Calculated properties

The (10-10) surface of LiLaBi [P63/mmc] was studied in learned potential, on a structure that it relaxed and DFT didn't, where its MLIP adsorption energy E_ads of N at the MLIP-relaxed geometry equals -2.72 eV.

Within learned potential, on a structure that it relaxed and DFT didn't, a (010) slab of W-Ir compound WIr₂ [P2₁/m] is found to have a MLIP adsorption energy E_ads of N at the MLIP-relaxed geometry of -1.22 eV, a MLIP adsorption energy E_ads of O at the MLIP-relaxed geometry of -1.09 eV and a difference in adsorption energies Ead(N) − Ead(O) predicted by an ML potential on its own relaxed structures of -0.13 eV.